[r2SCAN meta-GGA] A-type O3Sc2, N substituting for O (6-fold site), dopant: N, 5.56%: total spin moment per cell = 1 μB, maximum site-projected spin moment = 0.531 μB